DFT results

Within RPBE on rescaled PBEsol geometries, a free-standing 1.39 nm thick (0001) film of Co in P63/mmc (7 atomic layers) (remark: this method missed its lab check on elements' work functions) is found to have a work function of 4.73 eV.

An O atom (bonded to 1 In and 3 Zn at 1.92 to 2.09 Å) in amorphous In-Zn-O with In:Zn = 1:2 (non-defective cell, melt-quench realization 1) was studied in r2SCAN (remark: such values missed their lab check; a learned potential made the glass), where its quadrupole coupling C_Q of ¹⁷O equals 1.30 MHz and its field-gradient asymmetry η equals 0.83.